Computed values

beta-Ga2O3, Re_Ga, net charge +3, electron spin 1/2, host Ga site with 6 bonds to O averaging 2.00 Å, symmetry close to Cs by r2SCAN on HSE06 geometries => total net spin on gallium atoms 0.05 electrons, total net spin on oxygen atoms 0.22 electrons, total net spin on rhenium atoms 0.73 electrons
wurtzite GaN in P63mc, Ru on Ga's site, charge +2, spin 1/2, about Cs symmetry by HSE => total net spin on gallium atoms 0.07 electrons, total net spin on nitrogen atoms 0.28 electrons, total net spin on ruthenium atoms 0.65 electrons